Calculated properties

HSE06 ΔSCF on r2SCAN+rVV10 geometries predicts that an N atom (bonded to 2 C, and to Hf of the surface) of intact adsorbed pyridine on hydroxyl-covered m-HfO₂(1̄11) with terminal OH at 2.3/nm², bridging OH at 2.3/nm² and H₂O at 2.3/nm² (coverage 0.76 per nm²) (remark: its lab check passed, but had no case like this) has an EB(N 1s) (adsorbate-free surface E_vac = 0, calibrated to one experimental line) of 404.98 eV.